Simulation summary

Compound & Case & Theory & Remark & Transition level above valence band of 4H-SiC (-1/-2) [eV] \\
\hline
a Si vacancy near the interface of SiO2 on 4H-SiC(1-100) & 0.2 Å into the 4H-SiC from interface 2, at a site bonded to 3 C + 1 O & TASK & one site in one model; a metastable level in HSE06; a broken-symmetry spin state; the same calculation in HSE06 missed its lab check & 1.75 \\